Computed values

crystal, space group, functional, electronic DOS at the Fermi energy [per eV per atom]
trigonal La2NiPt3In2, "P3m1, #156", r2SCAN meta-GGA, 0.49
monoclinic Ba2CeMg2Bi4, "C2/m, #12", r2SCAN+rVV10, 0.17
cubic CaYPdAu, "F-43m, #216", r2SCAN meta-GGA, 0.55
monoclinic La2CoSi, "P2_1/m, #11", r2SCAN meta-GGA, 0.81
BaLaSe2, P63/mmc, r2SCAN+rVV10, 0.50
rhombohedral Cr4PuSe8, "R-3m, #166", r2SCAN meta-GGA, 0.66
orthorhombic YHfNi10, "Pmmm, #47", r2SCAN meta-GGA, 0.71
V6PdPt, Pm-3, r2SCAN meta-GGA, 0.98
monoclinic Sc3AuSi3, "C2/m, #12", r2SCAN meta-GGA, 0.45
rhombohedral Ba6IrPtAg2, "R3, #146", r2SCAN meta-GGA, 0.76
rhombohedral Sc2NbFe9, "R-3m, #166", r2SCAN meta-GGA, 0.52
orthorhombic YScPtGa, "Amm2, #38", r2SCAN meta-GGA, 0.69
BaNiAl4, Pmma, r2SCAN meta-GGA, 0.30
tetragonal Y2ZrIn3, "P4/mmm, #123", r2SCAN meta-GGA, 0.67
tetragonal Cu2AuAl, "I4/mmm, #139", r2SCAN meta-GGA, 0.27
orthorhombic Ca2Au3Sb, "Pmm2, #25", r2SCAN meta-GGA, 0.35